Calculated properties

At the PET-OMATPES, in a cluster expansion on structures that the potential relaxed and DFT didn't level, intermetallic ScZr₃Ni₂ (Fmm2, #42) (pair: Sc Zr) shows a share of antisites at 1000 K by a learned potential's cluster expansion of 75 % and an ordering energy by a learned potential's cluster expansion of -2 meV per atom.